hydroxylated h-La2O3(0001) with 10.0 OH nm⁻², C atom (in C8H20N2OTa; bonded to 2 H, N and C; one of 2 alike) of the adsorbed product of the step O-Ta(NtBu)(NEt2)2* + H2O → O-Ta(NtBu)(NEt2)(OH)* + HNEt2 (earlier: Ta(NtBu)(NEt2)3 binds at O-H and loses NEt2 as HNEt2), coverage = 0.83/nm2 | r2SCAN on r2SCAN+rVV10 geometries (remark: one of several forms of this termination; the surface is metastable, as it has a lower form; the product may have lower forms; a little less sure, as it converged slowly) | net Bader charge of the core-ionized carbon atom, core-hole charge included: -0.72 e | gain in QTAIM electron population of the adsorbate due to the core hole (exaggerates the charge transfer): 0.14
Ru2Al3 [I4/mmm], Cu on Ru's site | RPBE on r2SCAN geometries (remark: not checked against measurements) | defect formation energy of dissolved Cu, chemical potentials fixed by bulk Cu and bulk Ru: 1.12 eV
beta-Ga2O3 [No. 12], gallium-site beryllium (BeGa), tetrahedral Ga site, +1 charge state, free-carrier scattering neglected, directionally averaged | PBEsol (partly with r2SCAN force constants) + T-matrix and Boltzmann transport (remark: the same calculation in r2SCAN missed its lab check on dopants that give free carriers; the defect's scattering is probably a little low) | kL (300 K, defect conc. 1e17 cm⁻³): 17.0 W/mK | lattice thermal conductivity (LTC) with 1 × 10^18 defects/cm^3 at T = 300 K: 16.9 W/mK | κL at 300 K with 1 × 10¹⁹ defects/cm³: 16.3 W/mK | lattice thermal conductivity at 300 K for a defect concentration of 1 × 10²⁰ cm⁻³: 13.0 W/mK | lattice thermal conductivity κL (300 K, 1e21 defects/cm³): 6.63 W/mK
perovskite BaZrO3 with 2 Ga for Zr and 1 O vacancy in 8 formula units, lowest arrangement found, stress-free, space group Amm2, pseudocubic axes a ≤ b ≤ c | DFT (LDA) (remark: the same calculation in r2SCAN+rVV10 missed its lab check) | soft-mode frequency along the a axis: 211 cm⁻¹ | soft-mode frequency (E ∥ b): 211 cm⁻¹ | c-axis soft-mode frequency: 115 cm⁻¹ | soft-mode dielectric strength normalised to the sum over all polar phonons (E ∥ a): 0.21 | fractional soft-mode contribution to ε_ion along b: 0.21 | soft-mode fraction of the ionic dielectric constant along c: 0.48
alpha-Al2O3 [R-3c], C on Al's site next to Si on Al's site, in its lowest form at each charge | DFT-HSE06 (remark: not checked against measurements) | (2+/+) double donor level above the valence band: 4.37 eV | pressure dependence of the (+2/+1) level above EV, d(ET − EV)/dP: -18 meV/GPa | ∂(E_CBM − ε(+2/+1))/∂P: 69 meV/GPa
a-In–Ga–Zn–O with cation ratio In:Ga:Zn = 1:3:2, Zn atom (bonded to 4 O; 2.43 Å from the defect) at interstitial H (charge -1; as a hydroxyl; nearest metals Ga at 2.3 Å, Zn at 2.4 Å, Zn at 2.7 Å, In at 2.8 Å and Ga at 2.8 Å) | DFT-r2SCAN (remark: such values missed their lab check; a learned potential made the glass; metals trap two of the electrons, and in HSE06 such forms are almost never as stable as charge +1; includes a lasting rearrangement of the glass) | nuclear quadrupole coupling constant C_Q of ⁶⁷Zn: 39.5 MHz | ηQ: 0.28
a-In-Zn-O (cation ratio In:Zn = 1:3), Zn atom (bonded to 4 O at 1.92 to 2.01 Å), pristine, quenched model 7 | LAK on r2SCAN geometries (remark: such values missed their lab check; a learned potential made the glass) | nuclear quadrupole coupling constant C_Q of ⁶⁷Zn: 14.7 MHz
am-In2O3, O atom (bonded to 3 In; 3.85 Å from the defect) at an O vacancy (charge 0; the missing O was bonded to 3 In; nearest metals In at 1.9 Å, In at 2.0 Å, In at 2.3 Å, In at 2.5 Å and In at 3.4 Å) | DFT-r2SCAN (remark: such values missed their lab check; a learned potential made the glass; it may ionize in a larger cell; includes a lasting rearrangement of the glass) | C_Q (e²qQ/h) of ¹⁷O: 3.81 MHz | ηQ: 0.53
the gas-phase protolysis SiH3N(CH3)2 + CH3CH2OH → SiH2(N(CH3)2)(OCH2CH3) + H2 | PBE0-D3(BJ)//ωB97X-D3(BJ) | enthalpy of reaction at 298 K: -98.1 kJ/mol
amorphous InGaZnO4 with 6.9 OH per nm², band of the symmetric Sn-C stretch of CH3 bonded to Sn (one mode per cell) at the reacting site before the step O-SnMe3* + H2O → O-SnMe2(OH)* + CH4 (earlier: SnMe4 binds at O-H and loses Me as CH4), 1.2 nm² cell | DFT-PBEsol (remark: one small patch, and a learned potential made the glass) | mean length of the bonds involved in the stretch: 2.136 Å
Cu(110) (clean surface), ordered monolayer of the thiol C6H6S (R-SH → RS* + ½ H2, R = phenyl) | BEEF-vdW on rev-vdW-DF2 geometries (remark: not checked against measurements; without the metal adatoms that real thiolates bind; a thicker slab binds a little more weakly; a small difference, which magnifies errors; at one density or more, a ring has leant over, and binds through its carbons) | reaction energy per additional molecule as coverage goes from 3.19 to 3.72 nm⁻² (negative if favourable): -1.2 eV
Ga3AlP4 [P-43m], Co on Ga's site, an ordered alloy | DD-RSH-CAM (remark: this method missed its lab check on levels) | PL FWHM (300 K, electron capture, initial charge 0): 0.20 eV
Si, tin-selenium pair (SnSi–SeSi), charge +1, spin 1/2, about C3v symmetry, nucleus: Si with 4 Si at 2.35 to 2.36 Å, 3.87 Å from the atom with the most spin, mean of 3 alike | DD-PBE0 on HSE06 geometries (remark: probably depends on the cell's size) | spin density integrated over the atom's Voronoi cell: 0.007 electrons
MgO (magnesium oxide), magnesium-site germanium (GeMg), spin magnetic moments of 0 and 1 μB in charge states +2 and +1, respectively | DD-r2SCAN (remark: one charge is never the lowest (negative U); such values missed their lab check) | vertical photoionization energy for electron emission from charge state +1: 5.20 eV | vertical emission energy for radiative capture of a hole by the defect in charge state +1: 3.43 eV
AlH(CH3)2* → Al(CH3)2* + H* on Cl-precovered Al/Sc-terminated Al3Sc(111) (8.6 Cl/nm²), cell cross-section 1.16 nm^2 | harmonic transition-state theory on RPBE//rev-vdW-DF2 (remark: the saddle has no imaginary mode on a rigid slab; the layer rearranges into a higher form than its reference, and a lower one may exist) | log10 of the forward rate constant in s⁻¹ at 200 °C: 12.8 | log10 of the forward rate constant in s⁻¹ at 300 °C: 12.8 | log10 of the forward rate constant in s⁻¹ at 400 °C: 12.7
surface reaction AlCl3* + CuCl* → AlCl4* + Cu* on an Al/Cu-terminated η2-CuAl(001) slab in the b < c < a axis setting | harmonic transition-state theory on RPBE//rev-vdW-DF2 (remark: only an estimate, as no saddle converged; further bonds break past the saddle) | log10 of the forward rate constant in site⁻¹ s⁻¹ at 200 °C and unit coverages: 4.0 | log10 of the forward rate constant in site⁻¹ s⁻¹ at 300 °C and unit coverages: 5.5 | log10 of the forward rate constant in site⁻¹ s⁻¹ at 400 °C and unit coverages: 6.6 | log10 of the reverse rate constant in s⁻¹ at 300 °C, per site at unit coverages: 12.6
zinc-blende SiGe [F-43m], P on Ge's site next to Sb on Si's site, an ordered alloy, charge +1, spin 1/2, about C3v symmetry, nucleus: Ge with 4 Si at 2.39 to 2.40 Å, 8.19 Å from the atom with the most spin, mean of 3 alike | DD-PBE0 on HSE06 geometries | spin density integrated over the atom's Voronoi cell: 0.015 electrons
TiN(100) after 5.6 per nm² N-to-2 O replacements on the bare surface, recoil ejection of TiO from the surface, kick along the outward normal to the group TiO as a whole with ligands that it shared with its neighbours, which has 1 Ti-N, 3 Ti-O and 1 O-Ti bonds to the surface and whose Ti is outermost, 0.71 nm² cell at 0 K, one trajectory after a recoil of 13.4 eV | r2SCAN molecular dynamics | upward displacement of the TiO after 8.54 fs: 0.53 Å | upward displacement of the TiO after 18.08 fs: 1.05 Å | upward displacement of the TiO after 28.88 fs: 1.57 Å | upward displacement of the TiO after 39.78 fs: 2.03 Å | upward displacement of the TiO after 53.32 fs: 2.52 Å | upward displacement of the TiO after 69.94 fs: 3.01 Å
Ti(CH3)Cl3(ads) → TiCl3(ads) + CH3(ads) on the Al-terminated (110) surface of Al3Ti at a C2H5 precoverage of 5.7 nm⁻², cell cross-section 1.4 nm^2 | r2SCAN+rVV10//rev-vdW-DF2 (remark: the same calculation in rev-vdW-DF2 missed its lab check on clean surfaces' barriers; an adsorbed state may be short-lived; the program warned about an electronic state; the layer rearranges into a higher form than its reference, and a lower one may exist; a lower path may have been missed; only an estimate, as no saddle converged) | activation energy from the adsorbed reactant: 1.74 eV
AlN(10-10), with one NH2 on each top Al and one H on each top N, band of the symmetric Hf-N stretch of NH2 bonded to Hf (one mode per cell) at the reacting site before the step N-H* + N-Hf(NH2)3* → (N)2Hf(NH2)2* + NH3 (earlier: HfCl4 binds at N-H and loses Cl as HCl, then NH3 replaces the grafted group's Cl with NH2, releasing HCl (three times)), 0.9 nm² cell | DFT-PBEsol (remark: another conformer than in r2SCAN+rVV10) | harmonic vibrational frequency: 584 cm⁻¹
bare wz-ZnO(10-10) surface, reaction InMe2* → InMe* + Me* (further dissociation; following InMe3 → InMe2* + Me*; the grafted In is bonded to two O of the surface), periodic surface cell, 1.34 nm² | HSE06-D3(BJ)//r2SCAN+rVV10 (remark: not checked against measurements) | activation barrier: 0.87 eV
OH-terminated α-cristobalite SiO2(101) with 4.9 single Si-OH groups per nm², gain peak (mostly the bend of OH bonded to Si) in the infrared difference spectrum (after less before, reacting groups only, field normal to the surface, 20 cm-1 line width) of the step O-H* + Hf(NEt2)4 → O-Hf(NEt2)3* + HNEt2, supercell cross-section 1.6 nm² | r2SCAN+rVV10 (remark: not checked against measurements; the product may have lower forms) | per-cell gain in infrared absorption intensity, given as that of one equally tall line: 17 km/mol
interstitial Cl inside the layer in free-standing monolayer ZrNCl (β) | r2SCAN+rVV10 (remark: the same atoms are lower as another defect; not checked against measurements) | binding energy of the free neutral atom to the sheet (positive if bound): -3.19 eV
Hf diffusion along the coincidence interface of Cu(111) with Si-terminated 3C-SiC(111), matched at 13:9 surface cells, rotated by 13.9°, SiC strained by -1.4% and -1.4% | RPBE (remark: the same calculation in r2SCAN missed its lab check; an idealized interface) | E_segr vs the solute in its ground-state site in bulk Cu (<0 = bound): -0.90 eV